## Rh2IrS6 (space group C2/m)
r2SCAN results
zz component of the Rh electric-field-gradient tensor in its principal axis system: -4.78 ×10²¹ V/m²
Rh quadrupolar asymmetry parameter η<sub>Q</sub>: 0.62